Calculated properties

Task: estimate the HSE06 result for Pd2Ge (I4/mmm) (remark: doubtful: it includes the strain energy of another functional's geometry).
Answer: energy relative to the P-62m structure 131.3 meV/atom